Calculations on MgNiNpO6 (space group #15) with r2SCAN+U yield a formation enthalpy of -2.11 eV per atom.
With r2SCAN+rVV10, we obtain for Y2OTe2 (space group #72) a formation enthalpy of -2.39 eV per atom.
With r2SCAN+rVV10, we obtain for ReBr2Cl3 (space group #2) a formation enthalpy of -0.66 eV per atom.
With r2SCAN meta-GGA, we obtain for Sc4GaS2 (space group Cmcm) a formation enthalpy of -1.45 eV per atom.
With r2SCAN+rVV10, we obtain for Sr9Bi3N2 (space group P-3m1) a formation enthalpy of -0.95 eV per atom.
With r2SCAN+rVV10, we obtain for K2PuBr2Cl4 (space group #12) a formation enthalpy of -2.10 eV per atom.
With r2SCAN meta-GGA, we obtain for ordered Hf0.25Zr0.75Mn2 (space group #160) a formation enthalpy of -0.14 eV per atom.
Calculations on C18H26N4O12Zn (space group P-1) with r2SCAN+rVV10 yield a formation enthalpy of -0.55 eV per atom.
Calculations on Cs2TaI6 (space group #225) with r2SCAN+rVV10 yield a formation enthalpy of -1.13 eV per atom.
With r2SCAN meta-GGA, we obtain for K3GeF7 (space group P4/mbm) a formation enthalpy of -2.98 eV per atom.
With r2SCAN meta-GGA, we obtain for Y3TaPd12 (space group #123) a formation enthalpy of -0.80 eV per atom.
Calculations on CuGa12Al6 (space group #148) with r2SCAN meta-GGA yield a formation enthalpy of 0.11 eV per atom.
With r2SCAN meta-GGA, we obtain for Sr2Pd4CuAs3 (space group #115) a formation enthalpy of -0.76 eV per atom.
With r2SCAN meta-GGA, we obtain for ordered BaAu2In0.5Ga1.5 (space group #115) a formation enthalpy of -0.63 eV per atom.
With r2SCAN+rVV10, we obtain for Zr2SbSe6 (space group #12) a formation enthalpy of -1.09 eV per atom.
Calculations on Ra2CuPoO6 (space group #139) with r2SCAN+U yield a formation enthalpy of -1.80 eV per atom.
Calculations on PuNH (space group #216) with r2SCAN meta-GGA yield a formation enthalpy of -1.08 eV per atom.
Calculations on Y6TeSe2S3 (space group #12) with r2SCAN meta-GGA yield a formation enthalpy of -2.06 eV per atom.
Calculations on C14H8Mn2N12W (space group #2) with r2SCAN+rVV10 yield a formation enthalpy of 0.05 eV per atom.
With r2SCAN meta-GGA, we obtain for Ca3HfPt4 (space group #123) a formation enthalpy of -1.00 eV per atom.
Calculations on C10H11BrO (space group #4) with r2SCAN+rVV10 yield a formation enthalpy of -0.15 eV per atom.
Calculations on Y3AsTe2 (space group #12) with r2SCAN+rVV10 yield a formation enthalpy of -1.71 eV per atom.
Calculations on Pd3Zn (space group #194) with r2SCAN meta-GGA yield a formation enthalpy of -0.32 eV per atom.
With r2SCAN meta-GGA, we obtain for MgIr2 (space group C2/m) a formation enthalpy of -0.24 eV per atom.